Compound  Case  Theory  Remark  Segregation energy from a substitutional site in bulk CuAl2 (negative if bound) (most stable site) [eV]
Cl substituting for Al at the coincidence θ-CuAl$_2$–TaN interface (Al-terminated CuAl$_2$(001), N-terminated WC-type TaN(0001))  1 solute per 1.08 nm², 3:15 surface unit cell match, twist angle 15°, TaN strain 0.1% and -3.7%  GGA-PBEsol  not checked against measurements; an idealized interface, with no sites tried inside the TaN; may depend strongly on the coverage; the solute relaxes over 1 Å off that site  -1.49